yttrium monoaluminate (space group #167) by PBE (remark: doubtful) -> ΔE relative to Pm-3m -104.0 meV atom⁻¹
PbHfO3 (space group P4mm) by PBEsol (remark: doubtful: it includes the strain energy of another functional's geometry) -> ΔE relative to Pm-3m -16.89 meV atom⁻¹
lead(II) titanate (space group #127) by PBE -> ΔE relative to Pm-3m 0.00 meV atom⁻¹